{"formula": "Al3AsSb2", "sg": "I-4m2", "xc": "PBEsol on HSE06 bands with spin–orbit coupling", "hole mobility at 300 K (in the basal plane) [cm²/(V s)]": 728.1, "hole mobility at 300 K (along c) [cm²/(V s)]": 441.7, "hole mobility at 300 K (in the strained plane, on average) [cm²/(V s)]": 728.1, "hole mobility at 300 K (normal to the strained plane) [cm²/(V s)]": 441.7}
{"formula": "CrSb₄W", "sg": "No. 97", "xc": "r²SCAN", "volume [Å³ per atom]": 21.1}
{"formula": "AuCMo₂", "sg": "No. 194", "case": "constrained to the Nb₂AuC lattice", "xc": "PBEsol", "density of states within about 0.2 eV of the Fermi level [states/eV per atom]": 0.692}
{"formula": "BaNi₃O₄", "sg": "No. 65", "xc": "PBEsol", "volume [Å³ per atom]": 14.3}